First-principles data

Crystal & System & Functional & Remark & 0 K dissociation energy [eV] \\
\hline
the gas-phase dissociation c-C4F8⁺ → c-C4F7 + F⁺ & parent molecule: octafluorocyclobutane & ωB97M-V//ωB97X-D3(BJ) & not checked against measurements & 11.04 \\